Calculations on MoO2Cl2 on the Si-terminated (110) surface of Mo3Si precovered with 5.9 I/nm² (1.35 nm² of surface per periodic cell) with rev-vdW-DF2 yield a shortest bond from adsorbate Mo to surface Si of 2.99 Å, a shortest bond from adsorbate Cl to surface Mo of 2.49 Å, a shortest bond from adsorbate O to surface Si of 1.70 Å, a longest Mo-Cl bond length within the adsorbate of 2.42 Å and a Mo-O bond length within the adsorbate of 1.85 Å.
Calculations on Mo(PF3) adsorbed on Si-terminated Mo5Si3(110) with rev-vdW-DF2 (remark: a ligand is bound by another atom than usual) yield a shortest bond from adsorbate Mo to surface Si of 2.37 Å, a shortest bond from adsorbate Mo to surface Mo of 2.88 Å, a shortest bond from adsorbate P to surface Mo of 2.31 Å, a longest F-P bond length within the adsorbate of 1.73 Å and a Mo-F bond length within the adsorbate of 2.25 Å.